| crystal | system | method | remark | reaction energy for dissociation at 0 K [eV] |
|---|---|---|---|---|
| gas-phase dissociation AlH3(thf)⁺ → AlH2(thf) + H⁺ | thf: tetrahydrofuran | ωB97M-V//ωB97X-D3(BJ) | not checked against measurements | 8.82 |
| gas-phase dissociation SnCl2(OtBu)⁻ → SnCl2 + OtBu⁻ | - | ωB97M-V//ωB97X-D3(BJ) | not checked against measurements | 3.40 |
| fragmentation of gas-phase Te(NH2)2⁺ to NH2⁺ and neutral Te(NH2) | - | ωB97M-V//ωB97X-D3(BJ) | not checked against measurements | 5.63 |
| gas-phase dissociation NbCl4(SMe)⁺ → NbCl4 + SMe⁺ | - | ωB97M-V//ωB97X-D3(BJ) | not checked against measurements | 2.30 |
| gas-phase dissociation SnMe(SiH3)⁻ → Sn(SiH3) + CH3⁻ | - | ωB97M-V//ωB97X-D3(BJ) | not checked against measurements | 3.57 |
| gas-phase dissociation IrCp(CO)(CNMe)⁺ → IrCp(CO) + CNMe⁺ | CNMe: methyl isocyanide | ωB97M-V//ωB97X-D3(BJ) | not checked against measurements; a ground state's spin is unsure | 7.84 |
| RuI2⁺ formation from gaseous RuI3⁺ by neutral loss of I | - | ωB97M-V//ωB97X-D3(BJ) | not checked against measurements; includes a large, rough spin-orbit shift; a ground state's spin is unsure | 1.72 |
| gas-phase unimolecular decomposition of the ZrOI2 cation to ZrI2 + O⁺ | - | ωB97M-V//ωB97X-D3(BJ) | not checked against measurements | 12.14 |